First-principles data

HSE06-D3(BJ)//r2SCAN+rVV10 predicts that the reaction Sc(OCH3)* + 2 F* → Sc vacancy + ScF2(OCH3)(g) at a top Sc atom (originally bonded to 6 F) on ScF3(100) at its sixfold site (1.62 nm² cell) (remark: not checked against measurements; includes a rearrangement of the surface; the vacancy's form may be peculiar to r2SCAN+rVV10) has an etch product desorption energy of 5.13 eV.